First-principles data

MgAu₂SiSe₄ (I4̄2m) was studied in HSE06, where its electron effective mass equals 0.10 electron masses.
Within r²SCAN+D3(BJ), C9H9NO2 (P-1) (-2.4% biaxial strain in the (001) plane) (remark: doubtful) is found to have an electron effective mass of 1.40 electron masses.
Within LDA, C2Cl4N3P (Cmcm) (at 2 GPa) (remark: doubtful) is found to have an electron effective mass of 3.00 electron masses.
Within r2SCAN, Sr2PbB3P3O15 (C2) (+1% uniaxial strain along [100]) (remark: doubtful) is found to have an electron effective mass of 2.25 electron masses.
Within HSE06, VPO₅ (P4₂/mbc) (+1% [001] uniaxial strain) is found to have an electron effective mass of 2.83 electron masses.
C₁₈H₄F₄N₄S₄ (P1̄) (P = 1 GPa) was studied in r²SCAN+rVV10 (remark: doubtful), where its electron effective mass equals 1.64 electron masses.
Within rVV10, Ge₆H₁₆O₄P₂ (P1̄) is found to have an electron effective mass of 0.57 electron masses.
BaMgSn₂O₆ (R3) was studied in vdW-DF-cx, where its electron effective mass equals 0.29 electron masses.
Within r²SCAN+D3(BJ), Hf₄TiS₅Se₅ (P3m1) (remark: doubtful: the gap is so narrow that the bands may be inverted) is found to have an electron effective mass of 1.18 electron masses.
Within TM, Cs₄Au₂PSb (Amm2) is found to have an electron effective mass of 0.42 electron masses.
SrS₃ (Aea2) (biaxially strained by +1.2% in the (001) plane) was studied in LDA, where its electron effective mass equals 0.63 electron masses.
SrMg₃PbN₄ (Cm) was studied in PBEsol, where its electron effective mass equals 0.11 electron masses.
WMo₃Se₈ (P6̄m2) (biaxially strained by -1% in the (0001) plane) was studied in HSE06+D3, where its electron effective mass equals 0.48 electron masses.
C₁₆H₄F₆P₂Se₂ (P1̄) (P = 6 GPa) was studied in r²SCAN+D3(BJ) (remark: doubtful: the cell isn't fully relaxed), where its electron effective mass equals 2.22 electron masses.
CBr3F (Pnma) (at 3 GPa) was studied in rVV10 (remark: doubtful), where its electron effective mass equals 1.02 electron masses.
Within rSCAN, PbZrP₂O₈ (C2/m) (cell parameters taken from BaZrP₂O₈) (remark: doubtful) is found to have an electron effective mass of 1.32 electron masses.